Computed values

With DFT (LDA), we obtain for Ti4S5Se2Te (space group P3m1) (remark: doubtful: it includes the strain energy of another functional's geometry) a formation enthalpy of -1.22 eV/atom.

With EAM (force field), we obtain for AgCu (space group Pmma) a V/N of 14.9 A^3/atom.

With DFT-r2SCAN, we obtain for Mn₂PbCl₆ (space group P3̄1m) a net magnetization of 1.11 μ_B/atom.

With DFT-HSE06, we obtain for CaRu2BPb2 (space group P4/mmm) (remark: doubtful: it includes the strain energy of another functional's geometry) a formation enthalpy of -0.18 eV/atom.